Computed values

compound  symmetry  case  functional  remark  result
MgZnO$_{2}$  Cm, #8  +2.4% uniaxial strain parallel to [010]  SevenNet-0 (machine-learned potential)  -  strain energy per atom 2.471 meV/atom; uniaxial tensile stress (negative in compression) 2.642 GPa
NiCu$_{5}$  P4/mmm, #123  -0.5% uniaxial strain parallel to [100]  PET-OMat-S (machine-learned potential)  -  strain energy per atom 0.123 meV/atom; uniaxial tensile stress (negative in compression) -0.714 GPa
SnGeSiN$_{4}$  Cm, #8  -1% (001) biaxial strain  PET-OMat-S+D3(BJ) (machine-learned potential)  -  strain energy per atom 3.564 meV/atom; half-trace of the in-plane stress tensor (compression negative) -5.570 GPa
SnGeSi$_{2}$O$_{8}$  C2, #5  ε$_{biax}$ = +2.4% in the (100) plane, all other strains zero  MACE-MPA-0 (machine-learned potential)  -  strain energy per atom 2.920 meV/atom; half-trace of the in-plane stress tensor (compression negative) 1.183 GPa
KCs$_{3}$BrICl$_{2}$  P4/mmm, #123  +4.5% shear, axes [001] and [100]  DFT-PBEsol  -  strain energy per atom 0.957 meV/atom; shear stress τ 0.153 GPa
YScInN$_{3}$  C2/m, #12  +1.5% shear, axes [010] and [001]  DFT-PBEsol  -  strain energy per atom 1.130 meV/atom; shear stress τ 1.899 GPa
GeSi$_{2}$  Imm2, #44  +0.8% (001) biaxial strain  GFN1-xTB (tight binding)  -  strain energy per atom 1.096 meV/atom; half-trace of the in-plane stress tensor (compression negative) 0.949 GPa
MnFe$_{7}$  P2/m, #10  +2% (001) biaxial strain  MEAM (force field)  -  strain energy per atom 8.894 meV/atom; half-trace of the in-plane stress tensor (compression negative) 5.866 GPa
beta-SnS  -  -1.2% uniaxial strain parallel to [001]  rev-vdW-DF2  -  strain energy per atom 0.741 meV/atom; uniaxial tensile stress (negative in compression) -0.791 GPa
Ga$_{2}$PAs  Pmn2$_{1}$, #31  +1% (001) biaxial strain  DFT-PBEsol  -  strain energy per atom 1.573 meV/atom; half-trace of the in-plane stress tensor (compression negative) 1.218 GPa
Fe$_{2}$Ga$_{3}$Al$_{3}$  P2/m, #10  ε$_{biax}$ = +1.5% in the (001) plane, all other strains zero  PET-OMat-S (machine-learned potential)  -  strain energy per atom 5.352 meV/atom; half-trace of the in-plane stress tensor (compression negative) 3.503 GPa
Ge3N4  P31c  +2% biaxial strain in the (0001) plane, other dimensions held  DFT-PBEsol  -  strain energy per atom 12.55 meV/atom; half-trace of the in-plane stress tensor (compression negative) 8.002 GPa
ZrTiO4  P2/c  -1% biaxial strain in the (010) plane  MACE-MPA-0 (machine-learned potential)  -  strain energy per atom 1.673 meV/atom; half-trace of the in-plane stress tensor (compression negative) -2.013 GPa
Fe$_{2}$Ni$_{5}$  C2/m, #12  +1.5% (001) biaxial strain  MEAM (force field)  -  strain energy per atom 4.178 meV/atom; half-trace of the in-plane stress tensor (compression negative) 3.867 GPa
Co$_{3}$Ni$_{2}$Si$_{10}$  R$\bar{3}$m, #166  -1.5% (11$\bar{2}$0) biaxial strain  GFN1-xTB (tight binding)  -  strain energy per atom 3.928 meV/atom; half-trace of the in-plane stress tensor (compression negative) -3.122 GPa
Ga2AlAs2Sb  Cm  +1.5% shear strain between [001] and [010]  DFT-PBE  -  strain energy per atom 0.584 meV/atom; shear stress τ 0.486 GPa
AuCu$_{3}$Sn$_{4}$  P$\bar{6}$m2, #187  +1.8% shear, axes [1$\bar{1}$00] and [0001]  PET-OMAD-S (machine-learned potential)  -  strain energy per atom 0.859 meV/atom; shear stress τ 0.778 GPa
Ge$_{5}$Si$_{3}$  R3m, #160  ε$_{biax}$ = +3% in the (0001) plane, all other strains zero  DFT (LDA)  doubtful  strain energy per atom 22.68 meV/atom
Li$_{2}$MgZrO$_{4}$  I$\bar{4}$m2, #119  +1.6% uniaxial strain parallel to [001]  DFT-PBEsol  -  strain energy per atom 0.679 meV/atom; uniaxial tensile stress (negative in compression) 1.351 GPa
Si2CN4  Aea2  +2.4% biaxial strain in the (001) plane, other dimensions held  PET-MAD-S 1.6 (machine-learned potential)  -  strain energy per atom 20.15 meV/atom; half-trace of the in-plane stress tensor (compression negative) 9.988 GPa
low cristobalite (SiO$_{2}$)  -  +0.75% shear, axes [110] and [001]  DFT-PBEsol  -  strain energy per atom 0.184 meV/atom; shear stress τ 0.529 GPa
PtNiGeSi  Pm  -1.5% biaxial strain in the (010) plane, other dimensions held  MACE-MPA-0 (machine-learned potential)  -  strain energy per atom 7.229 meV/atom; half-trace of the in-plane stress tensor (compression negative) -5.576 GPa
In$_{4}$Sb$_{3}$Bi  Pmm2, #25  +1.5% shear, axes [010] and [001]  DFT-PBEsol  -  strain energy per atom 0.561 meV/atom; shear stress τ 0.345 GPa
MoSeS  P$\bar{3}$m1, #164  +1.2% (0001) biaxial strain  PBE+D3(BJ)  -  strain energy per atom 3.787 meV/atom; half-trace of the in-plane stress tensor (compression negative) 2.867 GPa
wurtzite InN  -  -1.5% uniaxial strain parallel to [0001]  DFT-PBE  -  strain energy per atom 1.835 meV/atom; uniaxial tensile stress (negative in compression) -2.390 GPa
LuGa$_{2}$AlS$_{6}$  R3, #146  +3% (0001) biaxial strain  MACE-MPA-0+D3(BJ) (machine-learned potential)  -  strain energy per atom 17.67 meV/atom; half-trace of the in-plane stress tensor (compression negative) 4.772 GPa
GaAl$_{3}$N$_{4}$  Cm, #8  -2.25% (001) biaxial strain  MACE-MPA-0+D3(BJ) (machine-learned potential)  -  strain energy per atom 12.01 meV/atom; half-trace of the in-plane stress tensor (compression negative) -8.237 GPa
IrO2  P42/mnm  -1% uniaxial strain along [110]  PET-OMat-S (machine-learned potential)  -  strain energy per atom 1.368 meV/atom; uniaxial tensile stress (negative in compression) -4.057 GPa
Pb$_{3}$ZrTi$_{2}$O$_{9}$  P4mm, #99  +1.2% (100) biaxial strain  DFT-PBE  -  strain energy per atom 1.345 meV/atom; half-trace of the in-plane stress tensor (compression negative) 1.245 GPa
MnFe3  C2/m  +2% biaxial strain in the (001) plane, other dimensions held  MEAM (force field)  -  strain energy per atom 9.664 meV/atom; half-trace of the in-plane stress tensor (compression negative) 6.161 GPa
ZrTi$_{4}$N$_{5}$  Immm, #71  +2% (001) biaxial strain  PET-OMAD-S (machine-learned potential)  -  strain energy per atom 11.27 meV/atom; half-trace of the in-plane stress tensor (compression negative) 8.978 GPa
B$_{2}$NAs  P$\bar{4}$m2, #115  -0.5% (110) biaxial strain  rSCAN  -  strain energy per atom 0.801 meV/atom; half-trace of the in-plane stress tensor (compression negative) -2.470 GPa